compound	symmetry	case	method	remark	result
rhombohedral MgRh₅	R32, No. 155	-	HISS	-	theoretical energy band gap 0.00 eV
rhombohedral TiVC₂	R3m, No. 160	-	r2SCAN	-	calculated density 5.246 g/cc; mean nearest-neighbour (NN) spacing 2.105 Å; unit-cell parameter a 2.967 Å; unit-cell edge length c 15.30 Å; average distance from the V site to its 6 nearest neighbors 2.113 Å
trigonal InPCl₆	P312, No. 149	-	vdW-DF-cx	-	E_form -1.03 eV per atom
orthorhombic Sn₂F₃Br	Cmcm, No. 63	-	r2SCAN+rVV10	-	E_form -2.10 eV per atom
Y3InN	Pm-3m	on the lattice of Sc3InN	r2SCAN	-	wavenumber of the lowest-lying optical phonon at the Brillouin zone centre (negative if imaginary) 161.3 cm⁻¹
hexagonal Sc₃AlO	P6₃/mmc, No. 194	-	r2SCAN+rVV10	-	DOS within ~0.2 eV of EF 0.974 states/eV per atom
orthorhombic CaLa₂CuAl₃Ge₂	Amm2, No. 38	-	PET-OMat-S (machine-learned potential)	-	mean atomic volume 22.0 Å3/atom
tetragonal PdIn₂	I4/mcm, No. 140	-1.6% biaxial strain in the (100) plane	HSE06	-	theoretical energy band gap 0.00 eV
hexagonal Zn₂NiSi	P6₃/mmc, No. 194	-	LDA	-	DOS within ~0.2 eV of EF 0.277 states/eV per atom
tetragonal VTaNbC₃	P4mm, No. 99	-	PBEsol	without LO-TO splitting	ω_max(Γ) 733 cm⁻¹
orthorhombic Sr₂MgSe₃	Immm, No. 71	-	r2SCAN	-	E_form -1.99 eV per atom
tetragonal Ba₂Sr₄ZrO₈	I4/mmm, No. 139	-	r2SCAN+D3(BJ)	-	mean atomic volume 18.5 Å3/atom
orthorhombic Na₂PdF₃Br	Amm2, No. 38	-	AM05	-	mean atomic volume 16.9 Å3/atom
rhombohedral HgZn₄SSe₄	R3m, No. 160	-1% biaxial strain in the (10-10) plane	r2SCAN	-	wavenumber of the lowest-lying optical phonon at the Brillouin zone centre (negative if imaginary) 20.27 cm⁻¹
YNbSe4	C2/c	-1% biaxial strain in the (010) plane	HSE06	-	mean atomic volume 24.4 Å3/atom
hexagonal Hf₄ZnN₂S	P6̄m2, No. 187	-	LDA	-	DOS within ~0.2 eV of EF 0.295 states/eV per atom
Sc2ZrPd3	Immm	-	BEEF-vdW	-	mean atomic volume 19.4 Å3/atom
CsNaCdS2	P3m1	-	WC	-	orientationally averaged effective hole mass (harmonic average) 0.847 m₀
monoclinic Sr₃VO₄	P2/c, No. 13	-	AK13	-	maximum site-projected spin moment 2.755 μB
orthorhombic Cs₂NaAlBr₃F₃	Fmm2, No. 42	-	r2SCAN	-	mean clamped-ion dielectric constant 2.484; directionally averaged long-wavelength refractive index 1.576
tetragonal In₂Te₅	I4/m, No. 87	-4.5% biaxial strain in the (001) plane, other dimensions held	PET-OMAD-S (machine-learned potential)	without LO-TO splitting	ω_max(Γ) 198 cm⁻¹
CuScCl4	I-4	-	PBEsol+D3(BJ)-ATM	-	low-frequency dielectric constant 5.9
In3B2As5	R3m	-	SevenNet-l3i5 (machine-learned potential)	-	incompressibility 50 GPa
trigonal CrTiSi₃C₅	P3m1, No. 156	+0.5% biaxial strain in the (0001) plane	PBEsol	-	magnetization M 0.20 μ_B/atom